Computed values

## wurtzite gallium mononitride [P63mc], Ru_i
DD-RSH-CAM results
remark: a lower state may be missing; this method missed its lab check
most positive stable charge: 3 e

## α-GeTe [R3m], interstitial Au
DD-RSH-CAM results
remark: a lower state may be missing; a further charge may be stable; this method missed its lab check
most positive stable charge: 1 e
minimum stable charge state: 0.00 e

## CuAu-ordered Ga0.5Al0.5As, Rh_Ga, chemically ordered alloy
hybrid DFT (HSE06) results
remark: a charge may not be stable
most positive stable charge: 2 e
minimum stable charge state: -2 e

## wurtzite cadmium(II) selenide [P63mc], Si_Cd
DD-RSH-CAM results
remark: a further charge may be stable
most positive stable charge: 2 e
minimum stable charge state: 0.00 e

## 4H-carborundum [P63mc], Ba_C, 2b site, CN = 4 (Si), d_avg = 1.88 Å
r2SCAN with HSE06 band edges results
most positive stable charge: 5 e
minimum stable charge state: -2 e

## β-yttrium(III) fluoride, Sn_Y
DD-RSH-CAM results
remark: this method missed its lab check
most positive stable charge: 1 e

## C [Fd-3m], interstitial Al
r2SCAN with HSE06 band edges results
remark: a lower state may be missing
most positive stable charge: 3 e
minimum stable charge state: -2 e

## ZrSiO4 [I41/amd], Ga on Zr's site
hybrid DFT (HSE06) results
remark: a further charge may be stable; not checked against measurements
most positive stable charge: 1 e

## Ta3N5 [Cmcm], C on Ta's site, on the 8f site with 6 N neighbours at a mean 2.09 Å
DD-RSH-CAM results
remark: this method missed its lab check
most positive stable charge: 3 e
minimum stable charge state: -1 e

## Cu2O [Pn-3m], Pt on Cu's site
r2SCAN with HSE06 band edges results
most positive stable charge: 1 e
minimum stable charge state: -1 e

## w-indium mononitride, C_i
hybrid DFT (HSE06) results
remark: a further charge may be stable; a lower state may be missing; this method missed its lab check
most positive stable charge: 4 e
minimum stable charge state: 0.00 e

## rutile magnesium difluoride [P42/mnm], As_i
r2SCAN with HSE06 band edges results
remark: a lower state may be missing; the carriers may be the host's own; a charge may not be stable
most positive stable charge: 5 e

## zinc-blende AlP [F-43m], Zr on Al's site
hybrid DFT (HSE06) results
remark: a further charge may be stable; this method missed its lab check
most positive stable charge: 1 e
minimum stable charge state: 0.00 e

## B-tantalum(V) oxide, Zn_i
r2SCAN with HSE06 band edges results
remark: a lower state may be missing; a further charge may be stable
most positive stable charge: 2 e
minimum stable charge state: 1 e

## cubic strontium titanium oxide, Si_O
r2SCAN with HSE06 band edges results
remark: the perfect host is probably unstable at 0 K; a charge may not be stable; a further charge may be stable
most positive stable charge: 6 e

## anatase titanium(IV) oxide [I41/amd], H_i
r2SCAN with HSE06 band edges results
most positive stable charge: 1 e
minimum stable charge state: 0.00 e